Calculated properties

| Formula | Case | Functional | Remark | Bader effective charge of nitrogen in the ground state [e] | Atoms-in-molecules (AIM) charge on N with the core vacancy present and its charge counted [e] |
|---|---|---|---|---|---|
| pristine (0001) facet of β-phase Si3N4 | surface N atom (bonded to 3 Si, and to B of the adsorbate; 0.1 Å below the adsorbate-free surface's top heavy atom) beside intact adsorbed BCl3, at a coverage of 0.67/nm² | r²SCAN on r²SCAN+rVV10 geometries | the surface is metastable, as it has a lower form; at best metastable, as a reacted form is lower | -2.35 | -1.80 |